* HfSb (P213, No. 198): DFT-r2SCAN electronic DOS in a window of about ±0.4 eV centered on the Fermi energy 0.377 states/eV per atom, G_VRH 61.52 GPa, aggregate Young's modulus Y (VRH) 157.1 GPa, elastic tensor component C11 230.8 GPa, elastic tensor component C12 60.93 GPa, elastic tensor component C44 49.47 GPa
* GaAlAs2 (P1), Ge substituting for As (site 1 of 6), 1 in 12: AM05 (remark: doubtful: it includes the strain energy of another functional's geometry) substitution energy 1.7 eV
* Ti4PdS8 (I-4m2, No. 119): TM computed bandgap energy 0.0 eV
* MgTi2Nb (P4/mmm), Hf substituting for Ti, 1 in 16: DFT-HSE06 (remark: doubtful: it includes the strain energy of another functional's geometry) substitution energy 0.1 eV